Calculated properties

GFN1-xTB (tight binding) predicts that ordered In₀.₄Ga₀.₂Al₀.₄P (space group #119) has a lowest zone-center optical phonon frequency (negative if imaginary) of 50.62 cm⁻¹. DFT-PBEsol predicts that Sb₃AlNAs₃ (space group #8) (-3% biaxial strain parallel to (001)) has a lowest zone-center optical phonon frequency (negative if imaginary) of 22.80 cm⁻¹.